According to r2SCAN, a neutral Al antisite on the As site (Al_As) in Ga4AlP4As (space group I-4m2, No. 119) (calculated in a cell of 50 atoms) has a net spin moment of the cell of 2 μB and a largest spin moment on one atom of 0.267 μB.